Computed values

* ZnSnN₂ [P31m], (10-10) face: r²SCAN+rVV10 surface energy per unit area 1.44 J/m²
* SnTaS₄ [P3m1], (10-15) face: DFT-r2SCAN surface energy per unit area 0.29 J/m²
* BaSrGeSi3 [Pnma], (010) surface: DFT-r2SCAN surface energy per unit area 0.56 J/m²
* Co₄Ge₃As [Pm], (001) face: DFT-r2SCAN surface energy per unit area 1.74 J/m²